{"formula": "zinc-blende niobium nitride", "sg": "F-43m", "xc": "MACE-MPA-0 (machine-learned potential)", "relative energy vs. the wurtzite polymorph [meV atom⁻¹]": 1.59}
{"formula": "6H-ZnS", "sg": "P63mc", "case": "started as P63mc (form 1)", "xc": "Stillinger-Weber (force field)", "relative energy vs. the wurtzite polymorph [meV atom⁻¹]": 0.00}
{"formula": "gallium phosphide (GaP)", "sg": "R-3m", "xc": "GFN1-xTB (tight binding)", "relative energy vs. the wurtzite polymorph [meV atom⁻¹]": 143.4}
{"formula": "wurtzite MgTe", "sg": "P63mc", "case": "started as Cmc21", "xc": "WC", "relative energy vs. the wurtzite polymorph [meV atom⁻¹]": 0.00}
{"formula": "silicon carbide (SiC)", "sg": "P3m1", "xc": "EDIP (force field)", "relative energy vs. the wurtzite polymorph [meV atom⁻¹]": 0.00}
{"formula": "B1 cadmium sulfide", "xc": "PBE+D3(BJ)", "relative energy vs. the wurtzite polymorph [meV atom⁻¹]": 54.07}
{"formula": "gallium nitride (GaN)", "sg": "P6_3/mmc", "xc": "DFT-PBEsol", "relative energy vs. the wurtzite polymorph [meV atom⁻¹]": 567.7}
{"formula": "wurtzite indium antimonide", "case": "relaxed from Cmc2_1", "xc": "r²SCAN+SOC", "relative energy vs. the wurtzite polymorph [meV atom⁻¹]": 0.00}